r²SCAN gives Re1 S1 Se1 (P6<sub>3</sub>mc) (remark: doubtful: the k-mesh, or the interpolation on it, may be too coarse) a DOS within ~0.2 eV of E<sub>F</sub> of 0.695 states/eV per atom. GGA-PBE predicts that ordered SrZr<sub>0.5</sub>Ti<sub>0.5</sub>O<sub>3</sub> (P4/mmm) (remark: doubtful) has an electron band mass of 0.70 mₑ. GGA-PBE gives wurtzite zinc monoxide (-2% uniaxial strain along [11-20]) an E<sub>strain</sub> of 1.887 meV/atom and a uniaxial stress (tension positive) of -2.350 GPa. GGA-PBEsol gives Mo3 W4 (Fmm2) (-1.5% biaxial strain in the (001) plane, other dimensions held) a nearest-neighbor distance averaged over all atoms of 2.684 angstrom, a shortest Mo–X distance (X in the first shell) of 2.684 angstrom and a maximum first-shell Mo–neighbour separation r<sub>max</sub> of 2.710 angstrom. BLYP predicts that Pb6 S3 Se2 Te1 (P4/mmm) has a mean atomic volume of 31.7 A^3/atom. PBE+D3(BJ) predicts that Al1 B1 N2 (Amm2) has a calculated electronic band gap of 2.33 eV. MACE-MPA-0 (machine-learned potential) gives ordered Sc<sub>0.5</sub>In<sub>0.5</sub>N (Pmm2) (+1.5% biaxial strain in the (001) plane) a mean atomic volume of 12.5 A^3/atom. GGA-PBE predicts that HfZrTiN3 (P-6m2) (+0.5% biaxial strain in the (0001) plane) has a mean atomic volume of 11.3 A^3/atom.